| formula | symmetry | system | functional | lowest optical phonon at the zone centre (negative if imaginary) [cm⁻¹] |
|---|---|---|---|---|
| Nb2 Pt1 Ta2 | Cm, monoclinic | +2.4% uniaxial deformation along [010] | SevenNet-l3i5 (machine-learned potential) | 85.27 |